DFT results

## amorphous SiO2 with 4.1 OH per nm², reaction O-H* + HfCp(NMe2)3 → O-Hf(C5H5)(NMe2)2* + HNMe2 (HfCp(NMe2)3 = (cyclopentadienyl)tris(dimethylamido)hafnium) at a full inhibitor layer of pivalic acid (bound by tBuCOOH + OH* → C5H9O2* + H2O; 2.8 per nm²), less one molecule per cell,, 1.45 nm² cell, gas at 10 Pa
transition-state theory on HSE06-D3(BJ)//r2SCAN+rVV10 results
remark: not checked against measurements; an unconfirmed saddle; one patch of a glass that a learned potential made; the slab has a lower form; with estimated vibrations
Arrhenius activation energy referenced to the adsorbed state at 250 °C: 0.91 eV
log10 of the rate constant from the adsorbed state in s⁻¹ at 250 °C: 1.7
log10 k_r (reverse reaction, k_r in s⁻¹) at 250 °C: 12.1
lg of the reactive collision probability at the surface at 250 °C: -8.2

## amorphous Si₃N₄ with surface densities of 4.3 NH₂ and 4.3 NH per nm², reaction Mo(PhEt)2 → Mo(PhEt)* + PhEt (Mo(PhEt)2 = bis(ethylbenzene)molybdenum) at a full inhibitor layer of butanal (bound by butanal → C4H8O*; 0.9 per nm²), 1.16 nm² surface unit cell, gas-phase pressure of 10 Pa
transition-state theory on HSE06-D3(BJ)//r2SCAN+rVV10 results
remark: not checked against measurements; crowded by its periodic images; from a constrained structure, not a true saddle; its edge-sharing tetrahedra may be unusually reactive; one patch of a glass that a learned potential made; the slab has a lower form; with estimated vibrations
Arrhenius activation energy referenced to the adsorbed state at 250 °C: 1.67 eV
log10 of the rate constant from the adsorbed state in s⁻¹ at 250 °C: -5.0

## bare ruthenium(0001), reaction Hf(NMe2)4 → C8H23HfN4* + H* (by C-H scission; Hf(NMe2)4 = tetrakis(dimethylamido)hafnium) at a full inhibitor layer of CF3COOH (bound by CF3COOH → C2O2F3* + ½ H2; 6.3 per nm²), 1.57 nm² surface unit cell, gas-phase pressure of 10 Pa
transition-state theory on r2SCAN+rVV10 results
remark: not checked against measurements; a higher saddle may lie on the way; other bonds change too; the adsorbed precursor is ionized, so this holds only at about one per cell; the inhibitors move aside, over an unknown barrier; with estimated vibrations
Arrhenius activation energy referenced to the adsorbed state at 250 °C: 2.62 eV
log10(ν / s⁻¹) of the reaction out of the adsorbed state at 250 °C: 8.6
log10 of the rate constant from the adsorbed state in s⁻¹ at 250 °C: -16.6

## OH-terminated amorphous Al₂O₃ (7.2 OH nm⁻²), reaction O-H* + Hf(MeCp)2Me(OMe) → O-Hf(MeCp)2(OMe)* + CH4 (Hf(MeCp)2Me(OMe) = methoxo(methyl)bis(methylcyclopentadienyl)hafnium), 2.22 nm² surface unit cell, gas-phase pressure of 10 Pa
transition-state theory on ωB97M-V//r2SCAN+rVV10 results
remark: r2SCAN+rVV10 missed its lab check on sticking probabilities; includes a rearrangement of the surface; one patch of a glass that a learned potential made; the slab has a lower form
Arrhenius activation energy referenced to the adsorbed state at 250 °C: 0.70 eV
log10 of the rate constant from the adsorbed state in s⁻¹ at 250 °C: 6.5